DFT results

Pbcn HfO2 (111) slab in vacuum (5 cation layers), hkl in the 4.9 × 5.7 × 5.2 Å cell setting, NH-for-O substitution at 2 per 48 Å² on each face / one-shot HSE06 on r²SCAN+rVV10 orbitals and geometries (remark: not checked against measurements; it may have no barrier to the lower form; sensitive to the arrangement of H; only metastable; the k-mesh can miss a band edge) / ionisation energy (face with the higher vacuum level): 6.36 eV / ionisation energy (face with the lower vacuum level): 6.02 eV / electron affinity (face with the higher vacuum level): 1.64 eV / electron affinity (face with the lower vacuum level): 1.30 eV / calculated band gap (counting any surface states): 4.73 eV
free-standing (111) slab of polar orthorhombic (Pca21) ZrO2 with 5 cation layers, polar axis ∥ c, biaxial strain ε = -1.5%, uncapped / r²SCAN+rVV10 (remark: not checked against measurements; the k-mesh can miss a band edge) / ionisation energy (polarization's positive face): 5.37 eV / ionisation energy (polarization's negative face): 7.33 eV / electron affinity (polarization's positive face): 2.56 eV / electron affinity (polarization's negative face): 4.53 eV / calculated band gap (counting any surface states): 2.81 eV
isolated slab with 3 metal-atom layers built from bulk antipolar Pbca Hf0.5Zr0.5O2 in the (211) orientation, indexed with a = 10.0 Å, b = 5.2 Å, c = 5.1 Å, alternating Hf/Zr layers, no adsorbates / r²SCAN+rVV10 (remark: not checked against measurements; the k-mesh can miss a band edge) / ionisation energy (mean of both faces): 7.03 eV / electron affinity (mean of both faces): 2.99 eV / calculated band gap (counting any surface states): 4.04 eV